Computed values

At the r2SCAN level, Ti8WGa2 in C2/m shows a states at the Fermi level per eV per atom of its element (Ti 3d) of 0.88, a states at the Fermi level per eV per atom of its element (W 5d) of 0.35, a states at the Fermi level per eV per atom of its element (Ga 4s) of 0.020 and a states at the Fermi level per eV per atom of its element (Ga 4p) of 0.40.

At the r2SCAN level, Al₉MnCa in P6₃/mmc, no. 194 shows a states at the Fermi level per eV per atom of its element (Ca 3d) of 0.16, a states at the Fermi level per eV per atom of its element (Mn 3d) of 0.83 and a states at the Fermi level per eV per atom of its element (Al 3p) of 0.26.

At the r2SCAN level, Pd₄ZrCa₃ in P4/mmm, no. 123 shows a width of hyperbolic range of 0.00 eV and a mean interband ε2 from 800 to 2500 nm of 44.

According to r2SCAN, SrNb2O6 in P63/mcm has a hole mass (in the ab plane) of 4.8 m_e and a hole mass (along c) of 1.8 m_e.

At the r2SCAN+U+rVV10 level, MnZnKBr₅ in C2/c, no. 15 shows an energy above hull of 24 meV/atom and a density of 3.89 g/cm³.

According to r2SCAN+rVV10, In₂GeSe in I-42d, no. 122 has a mean Bader charge (In) of 0.71 e, a mean Bader charge (Ge) of -0.54 e and a mean Bader charge (Se) of -0.88 e.

According to r2SCAN, Mo₆SrSe₈ in R-3, no. 148 has a field gradient Vzz (Sr) of -5.25 ×10²¹ V/m², a field gradient's asymmetry (Sr) of 0.00, a quadrupole coupling size (Sr) of 38.7 MHz, a highest NQR line (Sr) of 6.45 MHz, a field gradient Vzz (Mo) of -3.13 ×10²¹ V/m² and a field gradient's asymmetry (Mo) of 0.36.

According to r2SCAN, MgIr2Zn in C2/m has an elastic constant (C11) of 334 GPa, an elastic constant (C12) of 105 GPa, an elastic constant (C13) of 125 GPa, an elastic constant (C22) of 354 GPa, an elastic constant (C23) of 117 GPa and an elastic constant (C33) of 280 GPa.

According to r2SCAN, Ba2SrGa2 in P-3m1 has a calculated band gap of 0.00 eV.

At the r2SCAN level, CuCo₂Y in R3m, no. 160 shows a width of hyperbolic range of 0.00 eV and a mean interband ε2 from 800 to 2500 nm of 33.

At the r2SCAN level, Ta₂LaBa₃O₉ in P-3m1, no. 164 shows a bulk modulus of 136 GPa.

At the r2SCAN+U level, MnCdMgCl₆ in P4₂nm, no. 102 shows a mean spins with what they induce (Mn) of 5 μB.

At the r2SCAN level, CaMg3Pd in Cmmm shows a volume of 23.3 Å³/atom.

At the r2SCAN level, Sc6RhIn5 in Cmmm shows a colour CIELAB (L*) of 75, a colour CIELAB (a*) of 2, a colour CIELAB (b*) of 1 and a colour CIELAB (C*) of 3.

According to r2SCAN, IrRhCaP₂ in C2/m, no. 12 has a permittivity at 633 nm (ε1) of 3.1 and a permittivity at 633 nm (ε2) of 11.

According to r2SCAN, Mo₂VS₄ in C2/m, no. 12 has a gap slope with pressure of -29.3 meV/GPa, a calculated gap slope with log volume of 2.80 eV, a calculated least direct gap slope with log volume of 1.62 eV, a log moment slope with log volume of 1.99 and a hydrostatic bulk modulus of 95.5 GPa.